DFT results

optB86b-vdW gives orthorhombic Ta6Te3S (#38) (-1% uniaxial deformation along [010]) an average DOS within approximately ±0.2 eV of the Fermi level of 0.606 states/eV per atom.
PBEsol+D3 predicts that trigonal MgZn2N2 (#164) (+1% (0001) biaxial strain) has a volume of 10.7 Å3/atom.
DFT (LDA) predicts that Mg2AuIn (Fm-3m) has an average DOS within approximately ±0.2 eV of the Fermi level of 0.313 states/eV per atom, an elastic constant C11 of 73.03 GPa, an elastic constant C12 of 73.67 GPa and an elastic constant C44 of 36.80 GPa.
DFT-HSE06 gives Mg2OS (Pmmn) (at 6 GPa) a theoretical band-gap energy of 4.31 eV.